Computed values

crystal & space group & method & result \\
\hline
CaTl5PbH & P4/nmm & r2SCAN+rVV10 & free-carrier plasma frequency along the direction where it is highest 5.81 eV; plasma frequency anisotropy (ω$_p$,max − ω$_p$,min) 5.18 eV \\
Mo$_3$Rb$_2$As$_3$ & P$\bar{6}$m2 & r2SCAN+rVV10 & free-carrier plasma frequency along the direction where it is highest 2.56 eV \\
ErCoSi2 & I41/amd & r2SCAN+rVV10 & free-carrier plasma frequency along the direction where it is highest 5.33 eV; plasma frequency anisotropy (ω$_p$,max − ω$_p$,min) 3.20 eV \\
IrY$_2$LaI$_3$ & P2$_1$/m & r2SCAN+rVV10 & free-carrier plasma frequency along the direction where it is highest 2.05 eV; intermediate plasma frequency ω$_p$ normalized to the smallest ω$_p$ 1.6 \\
Be$_2$Pt$_3$Nd & P6/mmm & r2SCAN+rVV10 & free-carrier plasma frequency along the direction where it is highest 7.56 eV; plasma frequency anisotropy (ω$_p$,max − ω$_p$,min) 3.53 eV \\
La$_3$Si$_3$Cl$_2$ & C2/m & r2SCAN+rVV10 & free-carrier plasma frequency along the direction where it is highest 2.84 eV; intermediate plasma frequency ω$_p$ normalized to the smallest ω$_p$ 2.1 \\
AgPd$_5$Se & P4/mmm & r2SCAN+rVV10 & free-carrier plasma frequency along the direction where it is highest 5.41 eV; plasma frequency anisotropy (ω$_p$,max − ω$_p$,min) 1.16 eV \\
BiPdTe & P3m1 & r2SCAN+rVV10 & free-carrier plasma frequency along the direction where it is highest 6.24 eV \\
Al$_8$Ag$_4$Cu & I4mm & r2SCAN+rVV10 & free-carrier plasma frequency along the direction where it is highest 7.65 eV; plasma frequency anisotropy (ω$_p$,max − ω$_p$,min) 3.21 eV \\
Al$_6$NaGe & Cmcm & r2SCAN+rVV10 & free-carrier plasma frequency along the direction where it is highest 7.33 eV; plasma frequency anisotropy (ω$_p$,max − ω$_p$,min) 6.21 eV \\
Ru$_3$Hf$_2$ScSi$_3$ & Amm2 & r2SCAN+rVV10 & free-carrier plasma frequency along the direction where it is highest 6.21 eV; plasma frequency anisotropy (ω$_p$,max − ω$_p$,min) 4.75 eV \\
PtPdTe$_2$ & R3m & r2SCAN+rVV10 & free-carrier plasma frequency along the direction where it is highest 6.70 eV; mean plasma frequency ω$_p$,∥ parallel to the layers 6.70 eV \\
PtPr & Pnma & r2SCAN+rVV10 & free-carrier plasma frequency along the direction where it is highest 4.11 eV; plasma frequency anisotropy (ω$_p$,max − ω$_p$,min) 1.16 eV \\
GaPd$_2$ & Pnma & r2SCAN+rVV10 & free-carrier plasma frequency along the direction where it is highest 5.53 eV; plasma frequency anisotropy (ω$_p$,max − ω$_p$,min) 2.06 eV \\
Sr2PtGaGe2 & P3m1 & r2SCAN+rVV10 & free-carrier plasma frequency along the direction where it is highest 4.12 eV; plasma frequency anisotropy (ω$_p$,max − ω$_p$,min) 3.20 eV \\
Ru$_2$Y$_5$ & C2/c & r2SCAN+rVV10 & free-carrier plasma frequency along the direction where it is highest 1.95 eV; plasma frequency anisotropy (ω$_p$,max − ω$_p$,min) 0.39 eV \\